Simulation summary

- gas-phase DEA pathway of Sn(SiH₃)₂ with Sn(SiH₃)⁻ as the ionic fragment and SiH₃ as the neutral fragment: CCSD(T)//ωB97X-D3(BJ) (remark: not checked against measurements) thermochemical threshold at 0 K 0.61 eV
- process (CF₃)₂CHOH(g) + e⁻ → CF₃CH(O)CF₃(g) + H⁺(g) + 2e⁻, parent molecule: hexafluoroisopropanol: r²SCAN-D4//ωB97X-D3(BJ) thermochemical threshold at 0 K 18.03 eV